Computed values

NaFeO2 (No. 33); r2SCAN; energy of formation: -1.80 eV/atom; vs observed: formation enthalpy = -698.3 kJ/mol, or -1.809 eV/atom (orthorhombic, 298 K)
La2TeI4 (No. 12); r²SCAN+rVV10; energy of formation: -1.77 eV/atom
Rb2PoBr6 (No. 84); r²SCAN+rVV10; energy of formation: -1.21 eV/atom
LiTiPdAl (No. 216); r²SCAN+rVV10; energy of formation: -0.59 eV/atom
Ca2MnO4 (No. 64); r²SCAN+U; energy of formation: -2.78 eV/atom
Ag3AuTe2 (No. 7); r²SCAN+rVV10; energy of formation: -0.06 eV/atom
NaLiBeF4 (No. 173); r2SCAN; energy of formation: -3.24 eV/atom
ThNF (No. 129); HSE06; energy of formation: -2.87 eV/atom
Rb3NbSe4 (No. 217); PBE; energy of formation: -1.10 eV/atom
Rb3Co2O5 (No. 11); r²SCAN+U; energy of formation: -1.38 eV/atom
Rb3VO(CO3)(O2)2 (No. 8); r2SCAN; energy of formation: -1.80 eV/atom
LiMgF3 (No. 161); PBE; energy of formation: -3.28 eV/atom